DFT results

With HSE06, we obtain for Sr4PbSe5 (I4/mmm) a calculated smallest valence-to-conduction band gap at the same k-point of 1.822 eV. Calculations on monoclinic C₆N₁₂O₁₆ (P2₁/c) with DD-PBE0 yield a calculated smallest valence-to-conduction band gap at the same k-point of 5.978 eV. Calculations on monoclinic C₆F₄I₂ (P2₁/c) with DD-r2SCANH yield a calculated smallest valence-to-conduction band gap at the same k-point of 5.607 eV. Calculations on monoclinic ordered Sn₀.₂₅Ge₀.₇₅O₂ (C2/m) (under uniaxial strain of -1% in the [100] direction) with LDA yield a calculated smallest valence-to-conduction band gap at the same k-point of 1.268 eV. With HSE06, we obtain for Al4InP2Sb3 (Imm2) (+1.5% uniaxial strain along [001]) a calculated smallest valence-to-conduction band gap at the same k-point of 1.393 eV, a strain energy of 1.252 meV atom⁻¹ and a uniaxial stress (+ tensile, − compressive) of 1.023 GPa. With TASK, we obtain for trigonal Ga₇AlTeSe₇ (P3m1) (external pressure of 1 GPa) a calculated smallest valence-to-conduction band gap at the same k-point of 1.729 eV. Calculations on orthorhombic B₃AlP₄ (Amm2) with B3LYP yield a calculated smallest valence-to-conduction band gap at the same k-point of 2.178 eV. With HSE06, we obtain for C13H11Br2N2Sb (Cm) a calculated smallest valence-to-conduction band gap at the same k-point of 3.001 eV. With HSE06, we obtain for orthorhombic In₃GaAs₂Sb₂ (Pmm2) a calculated smallest valence-to-conduction band gap at the same k-point of 0.186 eV. Calculations on monoclinic AgAlSnS₄ (C2) with LMBJ yield a calculated smallest valence-to-conduction band gap at the same k-point of 1.605 eV. With LDA, we obtain for TlInB2O6 (R-3) a calculated smallest valence-to-conduction band gap at the same k-point of 2.273 eV. Calculations on BaSr2Ca3O6 (C2) with HSE06 yield a calculated smallest valence-to-conduction band gap at the same k-point of 4.056 eV and a hole effective mass (harmonic mean over directions) of 2.454 m0.